compound, space group, system, method, remark, density of states within about 0.2 eV of the Fermi level [states/eV per atom]
Ca3Mg4La, #123, "(110) surface plane, 8.3 Å slab", DFT-PBEsol, doubtful, 1.180
Sc2HfB6, #191, "(10-10) surface plane, 4.7 Å slab", DFT-HSE06, -, 0.229
ZrPd2Au, #139, "(100) surface plane, 4.0 Å slab", r2SCAN+SOC, -, 1.012
AgCu5, #65, "(010) surface plane, 5.5 Å slab", DFT-HSE06, -, 0.266
TiTaC, #156, "(11-20) surface plane, 4.6 Å slab", DFT-PBEsol, -, 0.787
Cu8Al3, C2/m, "(100) surface, 11.9 Å film", vdW-DF3-opt2, -, 0.376
BaRh2Ge2, #139, "(101) surface plane, 7.9 Å slab", DFT-HSE06, -, 0.477
BaYPt2, #123, "(110) surface plane, 5.0 Å slab", PBEsol+SOC, doubtful, 0.491
PdNiSn, -, "thin (010)-oriented layer, roughly 9 angstroms thick, using the ordered phase's crystallographic axes, outermost palladium atoms replaced by silver", DFT-HSE06, -, 0.297
LaIrSn3, #107, "(100) surface plane, 11.9 Å slab", DFT-r2SCAN, -, 0.364
Hf2Pd2Au, -, "(001) film, about 10 Å thick (on the ordered crystal's own axes), with Ni for the outermost Au", DFT-r2SCAN, -, 0.601
SrLaSi4, #119, -, r2SCAN+SOC, -, 0.295